Computed values

| Formula | Case | Method | Remark | C_Q (e²qQ/h) of ¹⁷O [MHz] |
|---|---|---|---|---|
| low-density a-InGaZnO4 (ρ = 5.53 g/cm³) | O atom (bonded to 1 In, 1 Ga and 1 Zn; to 1 In, 1 Ga and 2 Zn without the defect; 2.23 Å from the defect) at an O vacancy holding one H (charge -1; as H on metal; the missing O was bonded to 3 In and 1 Ga; nearest metals Zn at 1.4 Å, In at 1.8 Å, In at 2.3 Å, Ga at 3.0 Å and Ga at 3.5 Å) | HSE06 on r2SCAN geometries | such values missed their lab check; a learned potential made the glass; metals trap two of the electrons, and in HSE06 such forms are almost never as stable as charge +1; includes a lasting rearrangement of the glass | 5.89 |